Simulation summary

crystal	system	theory	remark	¹¹⁵In quadrupolar coupling constant C_Q [MHz]	asymmetry ηQ of the quadrupole coupling tensor
amorphous InGaZnO4 of low density (5.53 g/cm³)	In atom (with a share of the trapped electrons; neighbours O at 2.18, 2.19, 2.20 and 2.22 Å; nearest metal In at 2.85 Å; 2.13 Å from the defect) at an O vacancy holding one H (charge -1; as H on metal; the missing O was bonded to 2 In and 1 Ga; nearest metals In at 1.9 Å, Ga at 1.9 Å, In at 2.1 Å, Zn at 3.9 Å and Zn at 3.9 Å)	DFT (r2SCAN)	such values missed their lab check, which had only other elements; a learned potential made the glass; metals trap two of the electrons, and in HSE06 such forms are almost never as stable as charge +1	-235	0.88